DFT results

At the hybrid DFT (HSE06) level, Dy15Mg2I15Cl32 in P1 (remark: 4f levels left out) shows a computed VBM–CBM gap of 2.85 eV. According to DFT (r2SCAN), orthorhombic CaTh(PO$_4$)$_2$ in Pmmn has a magnetic moment of 0.00 Bohr magnetons per atom. According to DFT (r2SCAN), the (001) surface of MgRh2IrGaGe in Pnma has a workfunction of 4.56 eV. At the HSEsol level, MgSiSb2 in I-42d shows a computed direct gap E$_g$^dir of 1.36 eV, a computed band gap in the presence of spin-orbit coupling of 1.21 eV, a crystallographic density D$_x$ of 4.18 g cm⁻³ and a decomposition energy (negative if stable) of 102 meV/atom. At the DFT (r2SCAN) level, hexagonal MgGa$_2$N$_2$ in P6$_3$/mmc shows a modulus of elasticity in shear of 110 GPa and a Young's modulus of elasticity of 265 GPa. According to DFT (r2SCAN), the He interstitial in monoclinic LuHf$_2$Ta$_4$N$_8$ in P2/m has a He–host binding energy for a single guest atom of -0.73 eV, a relaxation volume of one He interstitial of 1.9 Å^3 and a Δμ$_{tot}$ of the cell upon incorporation of a single He atom of 0.00 μ_B. At the DFT (r2SCAN) level, an orthorhombic Ca$_3$Al$_2$Ge$_2$(001) slab in Immm shows a workfunction of 2.12 eV. According to DFT (r2SCAN), rhombohedral CoOs$_3$Si$_4$ in R3 has a ΔE$_f$ of -0.36 eV atom⁻¹. According to DFT (r2SCAN), KAs in P212121 has a crystallographic density D$_x$ of 3.02 g cm⁻³, a decomposition energy (negative if stable) of -24 meV/atom and a cohesion energy of 2.45 eV atom⁻¹. At the hybrid DFT (HSE06) level, tetragonal PbVO$_3$ in P4mm shows a computed VBM–CBM gap of 3.28 eV. At the DFT (r2SCAN) level, Zn$_2$SiO$_4$ phase II shows an electron DOS mass of 0.36 m0, a DOS effective mass m$_d$* for holes of 15.27 m0, a smallest splitting between the lowest and next conduction bands near the conduction band minimum of 3.79 eV, a m*$_e$ along the lightest axis of 0.36 m0, a heaviest principal electron mass of 0.38 m0 and an energy separation between the CBM and the opposite-spin conduction band edge of 0.00 eV. According to DFT (r2SCAN), a rhombohedral Cs$_4$Rb$_8$Cu$_{12}$V$_7$SbO$_{32}$(20$\bar{2}$5) slab in R3m (remark: perhaps lowered by a distortion) has a surface energy γ of 0.43 J/m².